Calculated properties

compound & space group & system & functional & remark & result \\
\hline
NiCu4Al5 & P4/mmm & (101)-oriented surface, 8.7 Å thick & r2SCAN+rVV10 & doubtful & DOS within ~0.2 eV of EF 0.263 states/eV per atom \\
ScTi2Zn6 & P6/mmm & - & HSE06 hybrid DFT & - & DOS within ~0.2 eV of EF 0.492 states/eV per atom \\
HfZrSeTe3 & Cm & 2D sheet, 1 monolayer & DFT-LDA & - & DOS within ~0.2 eV of EF 0.228 states/eV per atom \\
BaIn3Bi & I4mm & (100)-oriented surface, 7.3 Å thick & HISS & doubtful: the cells may differ in a second way, such as a distortion that only some of them made, so their differences needn't come from the stated change & DOS within ~0.2 eV of EF 0.369 states/eV per atom \\
TiAgCuAl & P4mm & (110)-oriented surface, 6.0 Å thick & r2SCAN meta-GGA & - & DOS within ~0.2 eV of EF 0.836 states/eV per atom \\
Hf4FeSi & P4/mcc & (101)-oriented surface, 8.2 Å thick & DFT (PBEsol) & - & DOS within ~0.2 eV of EF 1.141 states/eV per atom \\
BaSr2Cu & R-3m & (11-20) surface, 8.7 Å film & DFT (PBEsol) & - & DOS within ~0.2 eV of EF 1.390 states/eV per atom \\
La3Mn2N5 & Immm & - & BEEF-vdW & not the ground state & DOS within ~0.2 eV of EF 0.513 states/eV per atom; near-EF spin polarization 52.83 %; largest on-site spin moment 2.154 μB \\